- orthorhombic PtSi (space group Pnma), Pd substituting for Si, 1 in 16: MS0 (remark: doubtful: it includes the strain energy of another functional's geometry) substitution energy -0.09 eV
- PbO₂ (space group Pnnm, no. 58), S at the O position, on 1 of 16 sublattice sites: DFT-PBEsol substitution energy 2.16 eV
- Te₄O₉ (space group R3̄, no. 148), Ir at the Te position (6-fold site), on 1 of 16 sublattice sites: r2SCAN+rVV10 (remark: doubtful) substitution energy 2.18 eV
- ThFe2Ge2 (space group I4/mmm), In substituting for Ge, 1 in 10: OFR2 (remark: doubtful: it includes the strain energy of another functional's geometry) substitution energy 1.89 eV
- Al₂SrGe₂O₈ (space group P3̄, no. 147), N at the O position (2-fold site), on 1 of 24 sublattice sites: r2SCAN+D3(BJ) substitution energy 5.46 eV
- wakefieldite (VYO₄), As at the vanadium position, on 1 of 8 sublattice sites: AM05 (remark: doubtful: it includes the strain energy of another functional's geometry) substitution energy 3.81 eV
- MgB₄ (space group Pnma, no. 62), Cu at the B position (6-fold site), on 1 of 32 sublattice sites: SevenNet-l3i5 (machine-learned potential) substitution energy 2.03 eV
- Zn₄Cd₂MgS₇ (space group Cm, no. 8), As at the S position (site 6 of 7), on 1 of 14 sublattice sites: DFT-PBEsol substitution energy 2.65 eV
- MoCu₂Se₄ (space group I4̄2m, no. 121), W at the Mo position, on 1 of 5 sublattice sites: vdW-DF2 (remark: doubtful: it includes the strain energy of another functional's geometry) substitution energy 0.20 eV
- ordered Mg₀.₅Zn₀.₅Ni₂ (space group F4̄3m, no. 216), Ga at the Zn position, on 1 of 4 sublattice sites: SG4 substitution energy -0.36 eV
- Sn₂Be₂P₃As (space group C2, no. 5), In at the Sn position, on 1 of 8 sublattice sites: PBEsol+D3(BJ) (remark: doubtful: it includes the strain energy of another functional's geometry) substitution energy 0.48 eV
- Pt₃Zr₅ (space group P6₃/mcm, no. 193), Hf at the Zr position (8-fold site), on 1 of 20 sublattice sites: DFT-PBEsol substitution energy -0.01 eV
- SnAg₂SSe₂ (space group Cm, no. 8), Mg at the Ag position, on 1 of 12 sublattice sites: r2SCAN+SOC (remark: doubtful: it includes the strain energy of another functional's geometry) substitution energy -1.87 eV
- CdSnPAs (space group I212121), Se substituting for As, 1 in 8: r2SCAN+SOC (remark: doubtful: it includes the strain energy of another functional's geometry) substitution energy 0.10 eV
- MgZrRhZn (space group F-43m), Cd substituting for Mg, 1 in 8: PET-OMat-S (machine-learned potential) substitution energy 0.44 eV
- Mo₃TiN₄ (space group P6₃/mmc, no. 194), S at the N position (next to 6 Mo), on 1 of 16 sublattice sites: r2SCAN+D3(BJ)-ATM substitution energy 1.59 eV